rev-vdW-DF2 gives Ni(CH3N(CH3)CH2CHN(CH3)CH3)Cl2 adsorbed on Ni/Si-terminated NiSi(010) (axes b < a < c) (remark: some starts fell apart, so it may be short-lived) a r_max(C–N), adsorbate-internal bonds of 1.53 Å, an intra-adsorbate C–C bond length of 1.53 Å and a r_max(Ni–Cl), adsorbate-internal bonds of 2.47 Å.